crystal; case; theory; remark; E_F relative to the VB edge [eV]; upward shift of the absorption onset energy [eV]; electron optical mass [m0]; ω_p (unscreened) [eV]
heavily doped ZnSe (F-43m) with 1.56% substitution of Se by Cl ([Cl] = 3.4×10²⁰ cm⁻³); periodically doped with neutral impurities, r2SCAN cell parameters from before doping, excluding SOC; r²SCAN; the same calculation in HSE06 missed its lab check; 2.675; 0.901; 0.307; 1.24